Pd3Ga2 (space group I4/mmm) was studied in DFT (LDA), where its density of states within about 0.2 eV of the Fermi level equals 0.342 states/eV per atom.
TiCo4Cu3 (space group I4/mmm) was studied in optB88-vdW, where its density of states within about 0.2 eV of the Fermi level equals 1.159 states/eV per atom, its spin polarisation near the Fermi level equals -57.83 % and its largest spin moment on one atom equals 1.177 μB.